Relaxed structures from a DFT study of P on Si's site at the Si core of the Frank partial of vacancy type in SiC (P63mc)

They can include metastable forms and reference structures, such as a clean host or a free molecule. Learned potentials proposed many of the starting structures, and made any amorphous part.

The defect in the perfect supercell (C384PSi383), relaxed in r2SCAN:
768
Lattice="15.992 -20.1532 0 15.992 20.1532 0 0 0 12.3107" pbc="T T T"
C 15.996 -18.279 0.006
C 17.768 -15.745 0.003
Si 15.992 -15.117 0.002
C 10.661 -13.228 0
C 15.992 -13.23 0.001
C 21.323 -13.229 0.001
Si 14.215 -12.597 0
Si 19.546 -12.597 0
C 8.885 -10.701 -0.001
C 14.216 -10.703 -0.001
C 19.547 -10.703 -0.001
Si 10.662 -10.078 -0.001
Si 15.993 -10.078 -0.001
Si 21.324 -10.078 -0.001
C 10.661 -8.189 0.001
C 15.992 -8.19 0
C 21.323 -8.19 -0.001
Si 7.107 -7.558 0.001
Si 12.438 -7.558 0.001
Si 17.769 -7.558 0
Si 23.099 -7.558 0
C 7.102 -5.662 0.004
C 12.436 -5.664 0.002
C 17.768 -5.664 0.001
C 23.099 -5.664 0.001
Si 5.328 -5.04 0.002
Si 10.66 -5.039 0.002
Si 15.991 -5.04 0.001
Si 21.322 -5.04 0.001
Si 26.65 -5.04 0.001
C 5.317 -3.15 0.009
C 10.659 -3.151 0.002
C 15.992 -3.151 0.001
C 21.323 -3.151 -0.001
C 26.654 -3.151 -0.001
Si 8.884 -2.519 0.002
Si 14.215 -2.52 0.001
Si 19.546 -2.52 0
C 8.885 -0.625 -0.001
C 14.216 -0.625 -0.001
Si 10.663 -0.001 -0.001
Si 15.993 -0.002 -0.001
C 5.33 1.887 0
C 10.662 1.887 0
C 15.992 1.887 0
C 21.323 1.887 -0.001
C 26.653 1.888 -0.001
Si 7.11 2.52 0.001
Si 12.439 2.518 0
Si 17.769 2.518 0
Si 23.099 2.519 -0.001
C 7.106 4.413 0.002
C 12.438 4.413 0.002
C 17.768 4.413 0.001
C 23.099 4.413 0.001
C 28.429 4.413 0.002
Si 5.33 5.037 0.002
Si 10.661 5.037 0.001
Si 15.992 5.036 0.001
Si 21.322 5.037 0.001
Si 26.652 5.038 0.001
C 10.662 6.926 0
C 15.992 6.926 0
C 21.323 6.926 0
Si 8.885 7.557 0
Si 14.215 7.555 0
Si 19.546 7.555 0
Si 24.876 7.557 0
Si 21.324 10.075 -0.001
C 10.662 11.964 -0.001
C 15.992 11.964 0
C 21.321 11.967 0.002
Si 12.437 12.594 0
Si 17.769 12.587 0
C 12.438 14.49 0.002
C 17.768 14.488 0.003
Si 15.996 15.096 0.012
Si 14.202 17.643 0.009
C 16.021 17.021 0.051
Si 15.101 -17.636 1.539
C 15.103 -15.745 1.541
Si 13.325 -15.116 1.54
Si 18.656 -15.117 1.54
C 13.327 -13.229 1.539
C 18.657 -13.23 1.539
Si 11.55 -12.597 1.539
Si 16.881 -12.597 1.539
C 11.551 -10.702 1.538
C 16.882 -10.703 1.538
C 22.212 -10.702 1.537
Si 7.997 -10.078 1.538
Si 13.328 -10.078 1.538
Si 18.658 -10.078 1.538
C 7.995 -8.188 1.539
C 13.327 -8.19 1.539
C 18.658 -8.19 1.539
C 23.989 -8.189 1.538
Si 9.773 -7.558 1.54
Si 15.104 -7.558 1.539
Si 20.434 -7.558 1.539
Si 25.764 -7.559 1.538
C 9.77 -5.663 1.541
C 15.102 -5.664 1.54
C 20.434 -5.664 1.54
C 25.765 -5.664 1.54
Si 7.994 -5.039 1.542
Si 13.326 -5.04 1.54
Si 18.657 -5.04 1.54
Si 23.986 -5.04 1.54
C 7.992 -3.15 1.541
C 13.326 -3.151 1.54
C 18.658 -3.151 1.539
C 23.989 -3.151 1.538
C 29.317 -3.152 1.538
C 2.605 -3.132 1.541
Si 6.218 -2.518 1.54
Si 11.55 -2.52 1.54
Si 16.881 -2.52 1.539
Si 22.211 -2.52 1.538
Si 27.535 -2.519 1.537
C 0.891 -0.69 1.534
C 6.22 -0.625 1.537
C 11.55 -0.625 1.538
C 16.881 -0.626 1.538
C 22.213 -0.625 1.537
C 27.544 -0.625 1.536
Si 2.685 -0.008 1.536
Si 8 0 1.538
Si 13.328 -0.002 1.538
Si 18.658 -0.002 1.538
Si 23.988 -0.001 1.537
Si 29.314 0.006 1.536
C 2.658 1.874 1.539
C 7.996 1.887 1.539
C 13.327 1.887 1.539
C 18.658 1.887 1.538
C 23.988 1.887 1.538
C 29.318 1.888 1.538
Si 4.443 2.515 1.539
Si 9.774 2.519 1.539
Si 15.104 2.518 1.539
Si 20.434 2.518 1.538
Si 25.763 2.52 1.538
C 4.439 4.408 1.541
C 9.772 4.413 1.54
C 15.103 4.413 1.54
C 20.434 4.413 1.54
C 25.764 4.413 1.54
Si 7.996 5.038 1.54
Si 13.326 5.037 1.54
Si 18.657 5.036 1.54
Si 23.987 5.037 1.54
C 7.996 6.926 1.539
C 13.327 6.926 1.539
C 18.657 6.926 1.539
C 23.988 6.926 1.539
Si 6.22 7.557 1.539
Si 11.55 7.556 1.539
Si 16.881 7.555 1.539
Si 22.211 7.556 1.539
C 11.551 9.452 1.537
C 16.881 9.451 1.537
C 22.212 9.452 1.538
Si 7.997 10.075 1.538
Si 13.327 10.073 1.537
Si 18.659 10.072 1.538
C 13.326 11.964 1.538
C 18.657 11.964 1.539
Si 15.102 12.587 1.539
Si 20.432 12.595 1.54
C 15.101 14.488 1.542
C 20.424 14.501 1.542
Si 13.32 15.11 1.541
Si 18.646 15.096 1.542
P 16.882 17.629 1.538
C 16.022 17.02 3.026
C 15.996 -18.279 3.071
Si 17.77 -17.636 3.079
C 17.768 -15.745 3.079
Si 15.992 -15.117 3.079
C 10.661 -13.228 3.078
C 15.992 -13.23 3.078
C 21.323 -13.229 3.078
Si 14.215 -12.597 3.078
Si 19.546 -12.597 3.078
C 8.885 -10.701 3.076
C 14.216 -10.703 3.076
C 19.547 -10.703 3.076
Si 10.662 -10.078 3.077
Si 15.993 -10.078 3.077
Si 21.324 -10.078 3.076
C 10.661 -8.189 3.078
C 15.992 -8.19 3.078
C 21.323 -8.19 3.077
Si 7.108 -7.558 3.078
Si 12.438 -7.558 3.078
Si 17.769 -7.558 3.078
Si 23.099 -7.558 3.077
C 7.102 -5.662 3.08
C 12.436 -5.664 3.079
C 17.768 -5.664 3.079
C 23.099 -5.664 3.079
Si 5.328 -5.04 3.082
Si 10.66 -5.039 3.08
Si 15.991 -5.04 3.079
Si 21.322 -5.04 3.079
Si 26.65 -5.04 3.079
C 5.318 -3.15 3.073
C 10.659 -3.151 3.079
C 15.992 -3.151 3.078
C 21.323 -3.151 3.078
C 26.655 -3.151 3.077
Si 3.552 -2.511 3.095
Si 8.884 -2.519 3.079
Si 14.215 -2.52 3.078
Si 19.546 -2.52 3.078
Si 24.875 -2.52 3.077
C 3.555 -0.625 3.077
C 8.885 -0.625 3.076
C 14.216 -0.625 3.077
C 19.547 -0.626 3.076
C 24.879 -0.625 3.075
C 30.208 -0.625 3.072
Si 5.338 0.002 3.077
Si 10.663 -0.001 3.077
Si 15.993 -0.002 3.077
Si 21.323 -0.001 3.076
Si 26.652 0.001 3.075
C 5.33 1.887 3.078
C 10.662 1.887 3.078
C 15.992 1.887 3.078
C 21.323 1.887 3.077
C 26.654 1.888 3.076
Si 7.11 2.52 3.078
Si 12.439 2.518 3.078
Si 17.769 2.518 3.078
Si 23.099 2.519 3.077
Si 28.428 2.521 3.078
C 7.106 4.413 3.079
C 12.438 4.413 3.079
C 17.768 4.413 3.079
C 23.099 4.413 3.079
C 28.429 4.413 3.079
Si 5.33 5.037 3.079
Si 10.661 5.037 3.079
Si 15.992 5.036 3.079
Si 21.322 5.037 3.079
Si 26.652 5.038 3.079
C 10.662 6.926 3.078
C 15.992 6.926 3.078
C 21.323 6.926 3.078
Si 8.885 7.557 3.078
Si 14.215 7.555 3.078
Si 19.546 7.555 3.078
Si 24.876 7.557 3.078
C 8.886 9.451 3.076
C 14.216 9.452 3.076
C 19.547 9.452 3.076
Si 10.662 10.075 3.076
Si 15.993 10.071 3.077
Si 21.324 10.075 3.076
C 10.662 11.964 3.077
C 15.993 11.964 3.077
C 21.321 11.967 3.077
Si 12.437 12.593 3.078
Si 17.77 12.587 3.08
C 12.438 14.49 3.08
C 17.768 14.487 3.083
Si 15.996 15.096 3.071
Si 14.203 17.643 3.065
Si 15.985 20.146 3.089
Si 15.103 -17.637 4.616
C 15.104 -15.745 4.616
Si 13.326 -15.116 4.617
Si 18.657 -15.116 4.618
C 13.327 -13.229 4.617
C 18.657 -13.229 4.616
Si 11.55 -12.597 4.617
Si 16.881 -12.597 4.617
C 11.551 -10.702 4.615
C 16.881 -10.703 4.615
C 22.212 -10.702 4.615
Si 7.997 -10.078 4.615
Si 13.328 -10.078 4.615
Si 18.658 -10.078 4.615
C 7.995 -8.189 4.617
C 13.327 -8.19 4.617
C 18.658 -8.19 4.616
C 23.989 -8.189 4.616
Si 9.773 -7.558 4.617
Si 15.104 -7.558 4.617
Si 20.434 -7.558 4.616
Si 25.765 -7.558 4.616
C 9.77 -5.663 4.618
C 15.102 -5.664 4.618
C 20.434 -5.664 4.618
C 25.765 -5.663 4.618
Si 7.994 -5.04 4.619
Si 13.326 -5.04 4.618
Si 18.657 -5.04 4.618
Si 23.987 -5.04 4.617
C 2.666 -3.153 4.62
C 7.991 -3.151 4.616
C 13.326 -3.151 4.617
C 18.658 -3.151 4.617
C 23.99 -3.151 4.616
C 29.333 -3.15 4.609
Si 6.217 -2.519 4.618
Si 11.55 -2.52 4.617
Si 16.881 -2.52 4.617
Si 22.211 -2.52 4.616
Si 27.544 -2.519 4.612
C 0.893 -0.625 4.614
C 6.22 -0.625 4.615
C 11.55 -0.625 4.616
C 16.881 -0.626 4.615
C 22.213 -0.625 4.614
C 27.545 -0.625 4.613
Si 2.67 0.006 4.618
Si 7.999 -0.001 4.616
Si 13.328 -0.002 4.616
Si 18.658 -0.002 4.615
Si 23.988 -0.001 4.614
Si 29.316 0.002 4.617
C 2.666 1.888 4.617
C 7.996 1.887 4.617
C 13.327 1.887 4.617
C 18.658 1.887 4.616
C 23.988 1.887 4.615
C 29.32 1.887 4.614
Si 4.445 2.521 4.618
Si 9.774 2.519 4.617
Si 15.104 2.518 4.617
Si 20.434 2.518 4.616
Si 25.764 2.519 4.616
C 4.441 4.413 4.619
C 9.772 4.413 4.618
C 15.103 4.413 4.618
C 20.434 4.413 4.618
C 25.764 4.413 4.618
Si 7.996 5.038 4.618
Si 13.326 5.037 4.618
Si 18.657 5.036 4.617
Si 23.987 5.037 4.617
C 7.996 6.926 4.617
C 13.327 6.926 4.617
C 18.657 6.926 4.617
C 23.988 6.926 4.617
Si 6.22 7.557 4.616
Si 11.55 7.557 4.617
Si 16.881 7.555 4.617
Si 22.211 7.557 4.616
C 11.552 9.453 4.615
C 16.881 9.452 4.615
C 22.212 9.452 4.615
Si 7.997 10.075 4.615
Si 13.328 10.075 4.615
Si 18.659 10.073 4.616
C 13.329 11.967 4.616
C 18.658 11.964 4.617
Si 15.104 12.595 4.615
Si 20.435 12.593 4.618
C 15.107 14.5 4.613
C 20.432 14.49 4.62
Si 13.326 15.113 4.616
Si 18.659 15.109 4.624
Si 16.897 17.643 4.622
C 15.993 17.003 6.145
C 15.994 -18.267 6.154
Si 17.77 -17.632 6.157
C 17.768 -15.741 6.157
Si 15.992 -15.116 6.156
C 10.661 -13.228 6.155
C 15.992 -13.229 6.155
C 21.323 -13.228 6.156
Si 14.215 -12.597 6.155
Si 19.546 -12.596 6.155
C 8.885 -10.702 6.154
C 14.216 -10.703 6.154
C 19.547 -10.703 6.154
Si 10.662 -10.078 6.154
Si 15.993 -10.078 6.154
Si 21.324 -10.078 6.154
C 10.661 -8.189 6.156
C 15.992 -8.19 6.155
C 21.323 -8.19 6.155
Si 7.108 -7.559 6.156
Si 12.438 -7.558 6.156
Si 17.769 -7.558 6.155
Si 23.1 -7.558 6.155
C 7.106 -5.663 6.158
C 12.436 -5.664 6.157
C 17.768 -5.664 6.157
C 23.1 -5.664 6.157
Si 5.331 -5.041 6.159
Si 10.66 -5.04 6.157
Si 15.991 -5.04 6.157
Si 21.322 -5.04 6.156
Si 26.654 -5.04 6.156
C 5.33 -3.151 6.157
C 10.659 -3.151 6.156
C 15.992 -3.151 6.156
C 21.324 -3.151 6.155
C 26.66 -3.151 6.153
Si 3.559 -2.519 6.16
Si 8.884 -2.52 6.156
Si 14.215 -2.52 6.156
Si 19.546 -2.52 6.155
Si 24.879 -2.52 6.153
C 3.556 -0.625 6.153
C 8.885 -0.625 6.154
C 14.216 -0.625 6.154
C 19.547 -0.626 6.154
C 24.879 -0.625 6.152
C 30.21 -0.625 6.151
Si 0 0.002 6.156
Si 5.335 0.001 6.154
Si 10.663 -0.001 6.155
Si 15.993 -0.002 6.154
Si 21.324 -0.001 6.154
Si 26.653 0 6.153
C 5.332 1.888 6.156
C 10.661 1.887 6.156
C 15.992 1.887 6.155
C 21.323 1.887 6.155
C 26.654 1.887 6.154
Si 7.11 2.52 6.156
Si 12.439 2.518 6.156
Si 17.769 2.518 6.155
Si 23.099 2.519 6.155
Si 28.429 2.52 6.155
C 7.107 4.413 6.157
C 12.438 4.413 6.157
C 17.768 4.413 6.156
C 23.099 4.413 6.156
C 28.43 4.413 6.157
Si 5.331 5.038 6.157
Si 10.661 5.037 6.157
Si 15.992 5.037 6.157
Si 21.322 5.037 6.156
Si 26.652 5.038 6.156
C 10.662 6.926 6.156
C 15.992 6.926 6.156
C 21.323 6.926 6.155
Si 8.885 7.557 6.155
Si 14.215 7.556 6.155
Si 19.546 7.556 6.155
Si 24.877 7.557 6.155
C 8.886 9.452 6.154
C 14.216 9.453 6.154
C 19.547 9.451 6.154
Si 10.662 10.075 6.154
Si 15.992 10.075 6.154
Si 21.324 10.074 6.154
C 10.663 11.965 6.154
C 15.992 11.967 6.154
C 21.323 11.964 6.156
Si 12.439 12.595 6.155
Si 17.77 12.593 6.157
C 12.441 14.492 6.156
C 17.768 14.49 6.159
Si 15.994 15.113 6.158
Si 14.216 17.636 6.154
Si 15.102 -17.633 7.694
C 15.103 -15.741 7.696
Si 13.326 -15.115 7.695
Si 18.658 -15.115 7.696
C 13.327 -13.228 7.694
C 18.657 -13.228 7.695
Si 11.55 -12.596 7.694
Si 16.881 -12.597 7.694
C 11.55 -10.702 7.693
C 16.881 -10.703 7.693
C 22.213 -10.702 7.693
Si 7.997 -10.078 7.693
Si 13.327 -10.078 7.693
Si 18.658 -10.078 7.693
C 7.996 -8.189 7.695
C 13.326 -8.19 7.694
C 18.658 -8.19 7.694
C 23.989 -8.189 7.693
Si 9.773 -7.558 7.695
Si 15.103 -7.558 7.694
Si 20.434 -7.558 7.694
Si 25.765 -7.558 7.694
C 9.771 -5.664 7.697
C 15.102 -5.664 7.696
C 20.434 -5.664 7.695
C 25.767 -5.663 7.695
Si 7.996 -5.04 7.697
Si 13.325 -5.04 7.696
Si 18.657 -5.04 7.695
Si 23.988 -5.039 7.695
C 2.665 -3.152 7.695
C 7.995 -3.151 7.696
C 13.325 -3.151 7.695
C 18.658 -3.151 7.694
C 23.992 -3.151 7.693
C 29.323 -3.149 7.693
Si 6.222 -2.52 7.695
Si 11.549 -2.52 7.695
Si 16.881 -2.52 7.694
Si 22.212 -2.52 7.693
Si 27.544 -2.519 7.693
C 0.891 -0.626 7.691
C 6.22 -0.625 7.692
C 11.55 -0.625 7.693
C 16.881 -0.626 7.693
C 22.213 -0.626 7.692
C 27.545 -0.625 7.691
Si 2.668 0.002 7.692
Si 7.999 -0.001 7.693
Si 13.328 -0.002 7.693
Si 18.658 -0.002 7.693
Si 23.989 -0.001 7.692
Si 29.318 0.001 7.691
C 2.666 1.888 7.694
C 7.997 1.887 7.695
C 13.327 1.887 7.694
C 18.658 1.887 7.694
C 23.989 1.887 7.693
C 29.32 1.887 7.693
Si 4.444 2.521 7.695
Si 9.774 2.519 7.695
Si 15.104 2.518 7.694
Si 20.434 2.518 7.694
Si 25.764 2.519 7.693
C 4.442 4.413 7.696
C 9.772 4.413 7.696
C 15.103 4.413 7.695
C 20.434 4.413 7.695
C 25.765 4.413 7.695
Si 7.996 5.038 7.696
Si 13.326 5.037 7.695
Si 18.657 5.037 7.695
Si 23.987 5.037 7.695
C 7.996 6.926 7.695
C 13.327 6.926 7.695
C 18.657 6.926 7.694
C 23.988 6.926 7.694
Si 6.22 7.557 7.694
Si 11.55 7.557 7.694
Si 16.881 7.556 7.694
Si 22.211 7.556 7.694
C 11.551 9.452 7.693
C 16.881 9.453 7.693
C 22.212 9.452 7.693
Si 7.997 10.075 7.693
Si 13.327 10.075 7.693
Si 18.658 10.074 7.693
C 13.328 11.966 7.694
C 18.658 11.964 7.695
Si 15.103 12.595 7.694
Si 20.435 12.594 7.695
C 15.105 14.493 7.697
C 20.433 14.489 7.697
Si 13.327 15.115 7.696
Si 18.659 15.112 7.697
Si 16.885 17.636 7.694
C 15.994 -18.267 9.233
Si 17.77 -17.632 9.232
C 17.768 -15.741 9.235
Si 15.992 -15.116 9.235
C 10.662 -13.228 9.233
C 15.992 -13.229 9.234
C 21.323 -13.228 9.233
Si 14.215 -12.597 9.233
Si 19.546 -12.596 9.233
C 8.885 -10.702 9.232
C 14.216 -10.703 9.232
C 19.547 -10.703 9.232
Si 10.662 -10.078 9.232
Si 15.993 -10.078 9.232
Si 21.324 -10.078 9.232
C 10.661 -8.189 9.234
C 15.992 -8.19 9.233
C 21.323 -8.19 9.232
Si 7.108 -7.559 9.234
Si 12.438 -7.558 9.234
Si 17.769 -7.558 9.233
Si 23.1 -7.558 9.232
C 7.105 -5.663 9.236
C 12.436 -5.664 9.235
C 17.768 -5.664 9.234
C 23.1 -5.664 9.234
Si 5.331 -5.041 9.235
Si 10.66 -5.04 9.236
Si 15.991 -5.04 9.234
Si 21.322 -5.04 9.234
Si 26.654 -5.039 9.235
C 5.33 -3.151 9.235
C 10.659 -3.151 9.235
C 15.992 -3.151 9.233
C 21.324 -3.151 9.232
C 26.659 -3.151 9.234
Si 3.558 -2.519 9.229
Si 8.883 -2.52 9.235
Si 14.215 -2.52 9.234
Si 19.546 -2.52 9.232
Si 24.878 -2.52 9.232
C 3.555 -0.625 9.23
C 8.885 -0.625 9.232
C 14.216 -0.625 9.232
C 19.547 -0.626 9.231
C 24.879 -0.625 9.23
C 30.21 -0.625 9.23
Si -0.001 0.002 9.225
Si 5.335 0.001 9.23
Si 10.663 -0.001 9.232
Si 15.993 -0.002 9.232
Si 21.324 -0.001 9.231
Si 26.653 0 9.23
C 5.331 1.887 9.233
C 10.661 1.887 9.233
C 15.992 1.887 9.233
C 21.323 1.887 9.232
C 26.654 1.887 9.232
Si 7.109 2.52 9.233
Si 12.439 2.518 9.233
Si 17.769 2.518 9.233
Si 23.099 2.519 9.232
Si 28.429 2.52 9.232
C 7.107 4.413 9.235
C 12.438 4.413 9.235
C 17.768 4.413 9.234
C 23.099 4.413 9.234
C 28.43 4.413 9.235
Si 5.331 5.038 9.234
Si 10.661 5.037 9.234
Si 15.992 5.037 9.234
Si 21.322 5.037 9.234
Si 26.652 5.038 9.234
C 10.662 6.926 9.233
C 15.992 6.926 9.233
C 21.323 6.926 9.233
Si 8.885 7.557 9.233
Si 14.215 7.556 9.233
Si 19.546 7.556 9.233
Si 24.877 7.557 9.233
C 8.886 9.452 9.232
C 14.216 9.453 9.231
C 19.547 9.452 9.232
Si 10.662 10.075 9.232
Si 15.992 10.075 9.232
Si 21.324 10.074 9.232
C 10.663 11.965 9.232
C 15.992 11.967 9.234
C 21.323 11.964 9.234
Si 12.438 12.595 9.233
Si 17.769 12.593 9.233
C 12.441 14.492 9.236
C 17.768 14.49 9.236
Si 15.994 15.113 9.236
C 15.993 17.003 9.243
Si 14.216 17.636 9.232
Si 15.103 -17.638 10.772
C 15.104 -15.745 10.776
Si 13.326 -15.116 10.774
Si 18.657 -15.116 10.773
C 13.327 -13.229 10.772
C 18.657 -13.229 10.773
Si 11.55 -12.597 10.772
Si 16.881 -12.597 10.772
C 11.551 -10.702 10.771
C 16.881 -10.703 10.771
C 22.212 -10.702 10.771
Si 7.997 -10.078 10.771
Si 13.328 -10.078 10.771
Si 18.658 -10.078 10.771
C 7.995 -8.189 10.773
C 13.327 -8.19 10.772
C 18.658 -8.19 10.772
C 23.989 -8.189 10.771
Si 9.773 -7.558 10.773
Si 15.104 -7.558 10.772
Si 20.434 -7.558 10.772
Si 25.765 -7.558 10.771
C 9.77 -5.663 10.775
C 15.102 -5.664 10.773
C 20.434 -5.664 10.773
C 25.765 -5.663 10.773
Si 7.994 -5.04 10.775
Si 13.326 -5.04 10.774
Si 18.657 -5.04 10.773
Si 23.987 -5.04 10.772
C 2.665 -3.152 10.772
C 7.991 -3.151 10.776
C 13.326 -3.151 10.773
C 18.658 -3.151 10.772
C 23.989 -3.151 10.771
C 29.331 -3.15 10.778
Si 6.216 -2.519 10.773
Si 11.55 -2.52 10.773
Si 16.881 -2.52 10.772
Si 22.211 -2.52 10.771
Si 27.543 -2.519 10.773
C 0.893 -0.625 10.767
C 6.22 -0.625 10.77
C 11.55 -0.625 10.771
C 16.881 -0.626 10.771
C 22.213 -0.625 10.77
C 27.544 -0.625 10.769
Si 2.67 0.006 10.765
Si 7.999 -0.001 10.771
Si 13.328 -0.002 10.771
Si 18.658 -0.002 10.771
Si 23.988 -0.001 10.769
Si 29.316 0.002 10.765
C 2.666 1.888 10.771
C 7.996 1.887 10.772
C 13.327 1.887 10.772
C 18.658 1.887 10.771
C 23.988 1.887 10.771
C 29.32 1.887 10.772
Si 4.445 2.521 10.771
Si 9.774 2.519 10.772
Si 15.104 2.518 10.772
Si 20.434 2.518 10.771
Si 25.764 2.519 10.771
C 4.441 4.413 10.774
C 9.772 4.413 10.774
C 15.103 4.413 10.773
C 20.434 4.413 10.773
C 25.764 4.413 10.773
Si 7.996 5.038 10.773
Si 13.326 5.037 10.773
Si 18.657 5.036 10.773
Si 23.987 5.037 10.773
C 7.996 6.926 10.772
C 13.327 6.926 10.772
C 18.657 6.926 10.772
C 23.988 6.926 10.772
Si 6.22 7.557 10.772
Si 11.55 7.557 10.772
Si 16.881 7.555 10.771
Si 22.211 7.557 10.772
C 11.552 9.453 10.77
C 16.881 9.452 10.77
C 22.212 9.452 10.771
Si 7.997 10.075 10.771
Si 13.328 10.075 10.77
Si 18.659 10.073 10.77
C 13.329 11.967 10.772
C 18.658 11.964 10.772
Si 15.104 12.595 10.774
Si 20.435 12.593 10.772
C 15.107 14.501 10.781
C 20.432 14.49 10.775
Si 13.325 15.114 10.776
Si 18.659 15.109 10.771
Si 16.896 17.643 10.765
Si 17.77 -17.636 12.309
Si 3.551 -2.51 12.296
Si 24.875 -2.52 12.309
C 3.555 -0.625 12.305
C 19.547 -0.626 12.309
C 24.878 -0.625 12.308
C 30.207 -0.625 12.308
Si 5.338 0.002 12.308
Si 21.323 -0.001 12.309
Si 26.652 0 12.307
Si 28.428 2.52 12.309
C 8.886 9.451 12.309
C 14.216 9.452 12.309
C 19.547 9.452 12.309
Si 10.662 10.075 12.309
Si 15.993 10.072 12.309
Si 15.985 20.145 12.293
